Q: What does PET-MAD-S 1.6 (machine-learned potential) give for AlIn3N3Sb (#6) (remark: without LO-TO splitting)?
A: The highest optical phonon frequency at Γ is 677 1/cm.

Task: estimate the HLE17 result for ordered GeS0.5Se0.25Te0.25 (#123).
Answer: calculated band gap E_g 0.20 eV